Q: What does DFT (LDA) give for a neutral V vacancy in VSe2 (P-3m1) (under +1.5% of biaxial strain in the (0001) plane, 24-atom cell)?
A: The density of states within about 0.4 eV of the Fermi level is 0.678 states/eV per atom, the spin polarisation near the Fermi level is 2.53 %, the net spin moment of the cell is 1.402 μB and the largest spin moment on one atom is 0.426 μB.

Q: What does DFT-r2SCAN give for Si4Ge3Sn (P3m1)?
A: The density of states within about 0.4 eV of the Fermi level is 0.087 states/eV per atom.

Task: estimate the DFT-PBEsol result for a neutral Mn-on-Rh antisite in MnRh2Ti (Fm-3m) (32-atom cell).
Answer: density of states within about 0.4 eV of the Fermi level 0.550 states/eV per atom, spin polarisation near the Fermi level 25.76 %, net spin moment of the cell 37.88 μB and largest spin moment on one atom 3.638 μB

Task: estimate the DFT-r2SCAN result for ordered Ta0.25Nb0.75S2 (Cmmm, no. 65).
Answer: density of states within about 0.4 eV of the Fermi level 0.528 states/eV per atom

Task: estimate the DFT (LDA) result for Ag3CuMg2 (R-3m, no. 166).
Answer: density of states within about 0.4 eV of the Fermi level 0.386 states/eV per atom

Task: estimate the DFT-r2SCAN result for antimony incorporated on the silicon sublattice (site 1 of 3) in C2NbSi (P3m1, no. 156) (1/9 substitution).
Answer: density of states within about 0.4 eV of the Fermi level 0.337 states/eV per atom

Task: estimate the DFT-PBEsol result for RuCoNiAl (F-43m).
Answer: density of states within about 0.4 eV of the Fermi level 1.210 states/eV per atom, spin polarisation near the Fermi level -13.54 % and largest spin moment on one atom 0.970 μB

Task: estimate the DFT-PBEsol result for copper incorporated on the manganese sublattice in AuMn (Pm-3m, no. 221) (1/16 substitution) (remark: not the ground state).
Answer: density of states within about 0.4 eV of the Fermi level 0.610 states/eV per atom, spin polarisation near the Fermi level -49.24 %, net spin moment of the cell 61.12 μB and largest spin moment on one atom 3.843 μB